Simulation summary

At the RPBE-D3//r2SCAN+rVV10 level, hexafluorobutadiene adsorbed on α-cristobalite SiO2(101) with 4.9 Si-CH3 per nm² (coverage 0.61 per nm², reacted: C5H3F6 (with CH3 from the surface, on Si)) (remark: not checked against measurements; other products may be lower) shows an adsorption energy with surface reaction, referenced to the gas-phase molecule (exothermic negative) of -0.42 eV. According to r2SCAN+rVV10, a substrate-free HfO2 film with a thickness of 6 cation layers, cut parallel to the (100) plane of the polar Pca21 crystal (c as the polar axis, uptake of 1 HCl per surface in a 25 Å² cell) (remark: not checked against measurements) has a cation-plane spacing d(1–2), numbered from the outermost plane, mean of top and bottom of 2.627 Å, a cation-plane spacing d(2–3), numbered from the outermost plane, mean of top and bottom of 2.624 Å and a cation-plane spacing d(3–4), numbered from the outermost plane, mean of top and bottom of 2.621 Å. According to ωB97X-D3(BJ), gaseous TaF⁺ (quartet, cation of: tantalum monofluoride) has a Ta–F distance of 1.780 Å. At the DFT-r2SCAN level, one H substituting for O in amorphous In-Ga-Zn oxide (In:Ga:Zn = 2:3:1) (Ga–H–In bridge in charge state +1, Ga–H 1.66 Å, H–In 2.38 Å, min. H···O separation 2.56 Å) (remark: a learned potential made the glass; this method's wavenumbers just missed their lab check) shows a highest harmonic wavenumber of H of 1501 1/cm and a Bader atomic charge of H of -0.48 e. At the r2SCAN+rVV10//rev-vdW-DF2 level, the (111) surface of IrAl (Pm-3m) (outer planes as cut: Ir/Al/Ir/Al at depths of 0.0/0.9/1.7/2.6 Å) (remark: not checked against measurements) shows a work function of 4.92 eV. According to DFT-HSE06, a nitrogen interstitial defect (N(i)) in 2H-MoS2 (P6_3/mmc) (chemical potentials referenced to the elemental phases) (remark: a lower state may be missing; not checked against measurements) has an E_form (EF at midgap) of 3.10 eV, a thermodynamically stable charge state at EF = E_VBM + Eg/2 of -1 e, an energy of formation for net charge 0 with the electron chemical potential at the VBM of 3.14 eV and an energy of formation for net charge -1 with the electron chemical potential at the VBM of 3.83 eV. At the RPBE on rescaled rev-vdW-DF2 geometries level, F in place of one Co atom in the top plane of the ferromagnetic Co(0001) surface (relaxed F position: off-site) (remark: the same calculation in rev-vdW-DF2 missed its lab check on pure metals) shows a formation energy of substitutional F on the Co site, with μ_F from gas-phase HF − ½ H2 and μ_Co from ferromagnetic bulk Co of 0.59 eV and a segregation energy relative to the equivalent site 4.0 Å below the surface (negative if this site is favored) of -2.83 eV. At the PBE0-D3(BJ) level, the gas-phase reaction Rh(acac)3 + HF → RhF(acac)2 + Hacac (acac: acetylacetonato) (remark: not checked against measurements) shows a reaction enthalpy at 298 K of 150.2 kJ/mol and a ΔS(298 K, 1 bar) for the reaction of 87 J/(mol K). At the HSE06-D3(BJ)//r2SCAN+rVV10 level, the reaction Ge-H* + SiH3(NiPr2) → Ge-SiH3* + HNiPr2 (ligand exchange on a hydrogen-ended surface) on H-covered Ge(100)-(2×1) at 1 ML (one H per dimer atom) (lateral cell area of 1.28 nm²) (remark: not checked against measurements) shows a pre-reaction adsorption energy, negative when bound of -0.60 eV, an energy of the separated products relative to the separated reactants of -0.31 eV, a reaction energy to the adsorbed product state, referenced to the separated reactants, before desorption of -0.63 eV and an energy of desorption of the gaseous product of 0.32 eV. At the r2SCAN+rVV10 level, single Ru atom on suspended 1H-MoS2 monolayer with a 21.8° 5-7 tilt grain boundary having Mo-Mo bonds (landing site, 120 atoms in the sheet supercell) (remark: the cell has a second, opposite boundary) shows a top filled electronic level, measured from the vacuum level on the side where the atom sits of -5.45 eV and a LUMO energy referenced to vacuum at the atom-bearing face of -5.21 eV. According to PBE0-D3(BJ)//ωB97X-D3(BJ), the gas-phase dissociative ionization e⁻ + TaMeCl → TaCl⁺ + CH3 + 2 e⁻ (remark: not checked against measurements; a ground state's spin is unsure) has an Eth (thermochemical, 0 K) of 10.47 eV. According to r2SCAN+rVV10, a ferroelectric o-phase (Pca21) Hf0.5Zr0.5O2 (001) layer between two grounded Mo (110) contacts (8 cation planes thick, ordered alloy, bcc Mo strained to fit the film, abrupt single-domain model, polarization counted from cubic fluorite, polarized from bottom to top, with one O vacancy between cation planes 6 and 7 from the bottom, on a site that is fourfold in the bulk, one per 79 Å², neutral cell, planes counted from the interface that the polarization points away from) (remark: not checked against measurements) has a polar cation–anion off-centring along the film normal in cation layer 2 of 0.26 Å, a polar cation–anion off-centring along the film normal in cation layer 3 of 0.28 Å, a polar cation–anion off-centring along the film normal in cation layer 4 of 0.28 Å, a polar cation–anion off-centring along the film normal in cation layer 5 of 0.28 Å, a polar cation–anion off-centring along the film normal in cation layer 6 of 0.28 Å and a polar cation–anion off-centring along the film normal in cation layer 7 of 0.26 Å. At the CCSD(T)//PBE0-D3(BJ) level, the gas-phase reaction WO2(OtBu)2 → WO2(OH)(OtBu) + Me2C=CH2 (remark: not checked against measurements) shows a reaction enthalpy at 298 K of 80.8 kJ/mol. According to ωB97M-V//ωB97X-D3(BJ), the gas-phase dissociative electron attachment e⁻ + Zn(MeCp)2 → Zn(MeCp) + MeCp⁻ (remark: not checked against measurements) has an Eth (thermochemical, 0 K) of 0.90 eV. According to harmonic transition-state theory on optB88-vdW//rev-vdW-DF2, the MoSi2(10-11) surface reaction SiH3* → SiH2* + H* (hexagonal crystal structure, Si-terminated slab) (remark: the same calculation in rev-vdW-DF2 missed its lab check on barriers) has a decadic logarithm of the forward rate coefficient in s⁻¹ at 200 °C of 12.7, a decadic logarithm of the forward rate coefficient in s⁻¹ at 300 °C of 12.7, a decadic logarithm of the forward rate coefficient in s⁻¹ at 400 °C of 12.7 and a log10 of the site-normalized backward rate constant in s⁻¹ at unit coverages, 300 °C of 9.7. According to DFT-r2SCAN, an O atom (bonded to 4 In; 2.90 Å from the defect) at an O vacancy (charge 0; the missing O was bonded to 3 In; nearest metals In at 1.6 Å, In at 2.0 Å, In at 2.3 Å, In at 3.6 Å and In at 3.6 Å) in a-InZnO (In:Zn = 2:1) (remark: such values missed their lab check; a learned potential made the glass; it may ionize in a larger cell) has a ¹⁷O quadrupolar coupling constant C_Q of 2.16 MHz and an electric-field-gradient (EFG) asymmetry η of 0.50. At the DFT (LDA) level, wurtzite Ga0.75Sc0.25N alloyed with La at 8.33% of the cation sites (zero stress, one Ga32Sc12La4N48 special quasirandom structure (SQS)) (remark: not checked against measurements) shows a c-axis longitudinal acoustic velocity with piezoelectric stiffening of 6.67 km/s. According to PBEsol + Landauer transport, Al substituting for Si at the Σ11 (113)[1-10] symmetric tilt grain boundary in fluorite CoSi2 (with 1.07 solute atoms per square nanometre) (remark: the same calculation in r2SCAN missed its lab check on pure metals' clean boundaries; may not be converged) has an increase in resistance-area product over the clean boundary of -0.23 fΩ m², an area-normalized resistance of 1.64 fΩ m², an average reflection probability R of 57.1 % and a conductance per area from the Landauer formula of 0.3476 ×10¹⁵ S/m². According to ωB97M-V//ωB97X-D3(BJ), the gas-phase dissociation Ge(OH)(OtBu)⁺ → Ge(OtBu)⁺ + OH (remark: not checked against measurements) has a dissociation energy D_0 of 1.59 eV. At the r2SCAN-D4//ωB97X-D3(BJ) level, gaseous GaCl3(PH3) (name: trichloro(phosphine)gallium) (remark: not checked against measurements; DFT may falsely share the charge between the ion's pieces) shows an adiabatic ionization energy (AIE) with the cation as a loose complex of fragments of 9.61 eV. According to TASK on r2SCAN geometries, 3C-SiC (F-43m) with Sb on 6.25% of the Si sites (3.0×10²¹ cm⁻³) (periodic array of neutral dopants, at the undoped r2SCAN lattice, no spin-orbit coupling) (remark: not checked against measurements) has a mean energy of the Sb s level in the conduction band (above the valence band edge) of 5.20 eV, a bottom of the Sb s level in the conduction band (above the valence band edge) of 4.67 eV, a top of the Sb s level in the conduction band (above the valence band edge) of 5.43 eV, a filling of the Sb s level in the conduction band of 0.0 % and a share on Sb of the Sb s level in the conduction band of 34 %. At the RPBE on r2SCAN geometries level, the recoil ejection of O from the surface of initially bare TiN(100), then modified (N replaced by 2 O: 5.6 per nm²) (O knocked outward at 0° to the surface normal, starting 0.02 Å below the highest atom, 2 O-Ti bonds to the substrate, 0.71 nm² supercell at 0 K) (remark: not checked against measurements) shows an unrelaxed binding energy of O (cost of removal as a neutral atom, all atoms fixed) of 7.77 eV. At the r2SCAN+rVV10 level, silicon (100)-(2×1) with a single hydrogen on each dimer atom, after adsorbing 2.5 HF per square nanometre (A = 1.18 nm² per surface cell) (remark: a rebuilt layer, which a real surface needn't reach; from a provisional projection) shows a mean ICOHP of the intact Si–Si back bonds before modification, for surface Si bonded to 1 H of the added atoms of -5.49 eV and a mean ICOHP per intact Si–Si back bond in the modified surface, surface Si carrying 1 added H of -5.56 eV. At the RPBE//r2SCAN+rVV10 level, the reaction In(HCOO)2* + F* + HCOOH(g) → In(HCOO)3* + HF(g) at a top In atom (originally bonded to 6 F) on (01-12) InF3 surface (A = 1.17 nm² per surface cell) (remark: not checked against measurements; a state may be metastable) shows a ligand uptake energy (negative = exothermic) of 0.58 eV. According to DFT-HSE06, substitutional In on the Sn site in a freestanding puckered SnS monolayer (remark: a lower bound, as the guest's own compounds aren't counted; not checked against measurements) has an E^f[D^0] at the Sn-rich limit, with solid In as the In reservoir of 0.46 eV and an E^f[D^0] at the S-rich limit, with solid In as the In reservoir of -0.36 eV. At the HSE06 on r2SCAN geometries level, an O atom (bonded to 2 Ga and 1 Zn; 2.32 Å from the defect) at an O vacancy holding one H (charge -1; as H on metal; the missing O was bonded to 3 In and 1 Ga; nearest metals In at 1.6 Å, In at 1.8 Å, In at 2.2 Å, Zn at 3.5 Å and Ga at 3.6 Å) in am-InGaZnO4 (remark: such values missed their lab check; a learned potential made the glass; metals trap two of the electrons, and in HSE06 such forms are almost never as stable as charge +1) shows a ¹⁷O quadrupolar coupling constant C_Q of 5.79 MHz. According to ωB97M-V//ωB97X-D3(BJ), gaseous RhH(CO)2 (name: dicarbonylhydridorhodium) has an excess-electron MO fraction outside the free atoms' occupied AO shells (optimized anion) of 12 % and a root-mean-square orbital radius r_rms of the excess electron (relaxed anion) of 1.9 Å. According to DFT-r2SCAN, Ru substituting for Ni at the Σ3 (112)[1-10] symmetric tilt grain boundary in NiAl with the CsCl structure (on a Ni site at a distance of 1.3 Å from the grain boundary plane, 1 solute atom per 0.80 nm² of boundary) (remark: not checked against measurements) has a bulk-to-segregation-site energy difference for the solute, substitutional in bulk NiAl as reference (negative = exothermic segregation) of 0.14 eV. At the transition-state theory on r2SCAN+rVV10 (no better than guessing on published processes) level, the initial uptake of tetrakis(dimethylamido)hafnium with no inhibitor on TiN(111), with a full layer of O in the places of the next N, and H on one O in three versus amorphous HfO2 with 6.7 OH per nm² (precursor at 10 Pa) (remark: this method missed its lab check on sticking probabilities; first steps on ideal surfaces, not a film's selectivity; one patch of a glass that a learned potential made; this approach missed its lab check on selectivity; uptake on oxidised TiN may be too high) shows an orders of magnitude in uptake-rate ratio, oxidized TiN over HfO2, at 150 °C of 0.0, an orders of magnitude in uptake-rate ratio, oxidized TiN over HfO2, at 250 °C of 0.0 and an orders of magnitude in uptake-rate ratio, oxidized TiN over HfO2, at 350 °C of 0.0. At the optB88-vdW//rev-vdW-DF2 level, adsorbed MoO2NBr on β-phase Mo2N(001) with a mixed Mo–N termination (remark: the same calculation in rev-vdW-DF2 missed its lab check) shows a formation energy relative to Mo(s), HBr(g), NH3(g), H2O(g) and H2(g) of -4.32 eV. According to one-shot HSE06 on r2SCAN+rVV10 orbitals and geometries, a free-standing ZrO2 slab (parent phase: monoclinic P21/c, orientation: (001), cation layers: 6) (substitutional NH on O sites, 1 per side per 27 Å² cell) (remark: not checked against measurements; sensitive to the arrangement of H) has an ionization energy shift with respect to the bare film (referenced to the bulk band edge, average of both faces) of -0.97 eV. According to r2SCAN-D4//ωB97X-D3(BJ), gaseous CHF2CN (name: difluoroacetonitrile) (remark: not checked against measurements; the ion is at best metastable; a dipole-bound anion wouldn't show in this basis) has an adiabatic EA (large bond elongation in the anion) of 0.16 eV.